Computed values

compound; space group; method; result
In₄As₃P; No. 215; r2SCAN+rVV10; "average Bader volume of In 22.9 Å^3; average Bader volume of As 32.5 Å^3; average Bader volume of P 30.4 Å^3"
La₃Pd₂Al₇; No. 166; DFT (r2SCAN); "average Bader volume of La 23.0 Å^3; average Bader volume of Pd 26.2 Å^3; average Bader volume of Al 17.7 Å^3"
ErNi₄As₂; No. 136; DFT (r2SCAN); "average Bader volume of Er 14.4 Å^3; average Bader volume of Ni 11.8 Å^3; average Bader volume of As 17.1 Å^3"
ThOs₂B₂; No. 70; DFT (r2SCAN); "average Bader volume of Th 21.0 Å^3; average Bader volume of Os 18.7 Å^3; average Bader volume of B 8.7 Å^3"
Co3PtSe8; C2/m; r2SCAN+rVV10; "average Bader volume of Co 10.3 Å^3; average Bader volume of Pt 17.4 Å^3; average Bader volume of Se 21.5 Å^3"
MgHfTa; Cmme; DFT (r2SCAN); "average Bader volume of Mg 13.6 Å^3; average Bader volume of Hf 27.5 Å^3; average Bader volume of Ta 19.9 Å^3"
Ni2CoMn3(PO4)6; P1; r2SCAN+U; "average Bader volume of Ni 10.2 Å^3; average Bader volume of Co 7.5 Å^3; average Bader volume of Mn 6.9 Å^3; average Bader volume of P 2.8 Å^3; average Bader volume of O 14.5 Å^3"
potassium aluminium tetrafluoride; No. 127; DFT (r2SCAN); "average Bader volume of K 19.5 Å^3; average Bader volume of Al 3.0 Å^3; average Bader volume of F 13.8 Å^3"
Ti₂Ir₅AlB₂; No. 127; DFT (r2SCAN); "average Bader volume of Ti 9.2 Å^3; average Bader volume of Ir 18.5 Å^3; average Bader volume of Al 4.3 Å^3; average Bader volume of B 6.3 Å^3"
Mg₄Pd₂PtAu; No. 166; DFT (r2SCAN); "average Bader volume of Mg 5.4 Å^3; average Bader volume of Pd 24.2 Å^3; average Bader volume of Pt 29.6 Å^3; average Bader volume of Au 28.8 Å^3"
CuAu₆Sb; No. 123; DFT (r2SCAN); "average Bader volume of Cu 11.5 Å^3; average Bader volume of Au 18.7 Å^3; average Bader volume of Sb 19.5 Å^3"
Ti3TaRu2; P4/mmm; DFT (r2SCAN); "average Bader volume of Ti 9.9 Å^3; average Bader volume of Ta 22.2 Å^3; average Bader volume of Ru 20.3 Å^3"